Computed values

r2SCAN with a full core hole predicts that an O atom (neighbours Ga at 1.90 Å (which has 4 O), Ga at 2.00 Å (5 O), In at 2.11 Å (5 O), Zn at 2.25 Å (5 O)) in glassy InGaZnO4 (defect-free, melt-quenched sample 3, broadened by 1 eV, energy scale aligned to the experimental peak of ZnO) (remark: such values missed their lab check; a learned potential made the glass) has an onset of the O K-edge absorption (where the cross-section reaches 0.25 Mb) of 532.48 eV, a centroid of the O K-edge absorption (over 528 to 548 eV) of 538.58 eV, a peak energy of the O K-edge absorption (1st of 2 peaks) of 534.2 eV and a peak energy of the O K-edge absorption (2nd of 2 peaks) of 537.8 eV.

r2SCAN with a full core hole gives an O atom (neighbours Ga at 1.82 Å (which has 4 O), Zn at 1.90 Å (5 O), Zn at 2.03 Å (4 O), Zn at 2.22 Å (5 O)) in a-InGaZnO (In:Ga:Zn = 1:1:2) (defect-free, melt-quenched sample 4, broadened by 1 eV, energy scale aligned to the experimental peak of ZnO) (remark: such values missed their lab check; a learned potential made the glass) an onset of the O K-edge absorption (where the cross-section reaches 0.25 Mb) of 532.35 eV, a centroid of the O K-edge absorption (over 528 to 548 eV) of 538.92 eV, a peak energy of the O K-edge absorption (1st of 3 peaks) of 534.9 eV, a peak energy of the O K-edge absorption (2nd of 3 peaks) of 538.3 eV and a peak energy of the O K-edge absorption (3rd of 3 peaks) of 543.8 eV.

LAK with a full core hole on r2SCAN geometries gives an O atom (neighbours In at 2.02 Å (which has 4 O), In at 2.06 Å (5 O), In at 2.23 Å (6 O)) in a-InGaZnO (In:Ga:Zn = 4:1:1) (defect-free, melt-quenched sample 1, broadened by 1 eV, energy scale aligned to the experimental peak of ZnO) (remark: such values missed their lab check; a learned potential made the glass) an onset of the O K-edge absorption (where the cross-section reaches 0.25 Mb) of 530.87 eV, a centroid of the O K-edge absorption (over 528 to 548 eV) of 538.04 eV, a peak energy of the O K-edge absorption (1st of 4 peaks) of 533.1 eV, a peak energy of the O K-edge absorption (2nd of 4 peaks) of 534.5 eV, a peak energy of the O K-edge absorption (3rd of 4 peaks) of 536.6 eV and a peak energy of the O K-edge absorption (4th of 4 peaks) of 543.5 eV.

r2SCAN with half a core hole gives an O atom (neighbours Ga at 1.93 Å (which has 4 O), In at 2.08 Å (5 O), In at 2.22 Å (6 O), In at 2.32 Å (6 O); 2.05 Å from the defect) at an O vacancy (charge +2; the missing O was bonded to 4 In; nearest metals In at 2.1 Å, In at 2.2 Å, In at 2.5 Å, In at 2.7 Å and Ga at 3.7 Å) in a-In-Ga-O (cation ratio In:Ga = 1:1) (1 eV line broadening, absolute energy scale set by the measured peak of ZnO) (remark: such values missed their lab check; a learned potential made the glass) an onset of the O K-edge absorption (where the cross-section reaches 0.25 Mb) of 531.93 eV, a centroid of the O K-edge absorption (over 528 to 548 eV) of 538.64 eV, a peak energy of the O K-edge absorption (1st of 3 peaks) of 534.8 eV, a peak energy of the O K-edge absorption (2nd of 3 peaks) of 537.5 eV and a peak energy of the O K-edge absorption (3rd of 3 peaks) of 545.5 eV.